Si(001) with an overlayer of SiO2 (model 3), Si atom (bonded to 1 H at 1.50 Å and 4 O at 1.68 to 1.76 Å; bonded to the added H; 3.2 Å into the amorphous SiO2 from the interface) at interstitial H (charge -1; 4.5 Å into the amorphous SiO2 from the interface) in a stack | PBEsol ΔSCF on HSE06 geometries (remark: atoms' shifts narrowly missed their lab check; one small model of the interface; the frozen core made Si's shifts 12% too large in test molecules; includes this model's interface dipole) | Si 2p binding energy minus its mean over interior atoms of the silicon without the defect 1.55 eV | initial-state Si 2p CLS vs. the mean line of the defect-free Si interior -0.35 eV | final-state shift ΔE_FS(Si 2p) from the mean line inside defect-free Si 1.90 eV